At the HSE level, cryolite-type sodium hexafluorochromate(III) shows a calculated smallest valence-to-conduction band separation at the same k-point of 6.01 eV, a ρ of 3.13 g/cc and an energy above the convex hull of competing phases of -34 meV/atom.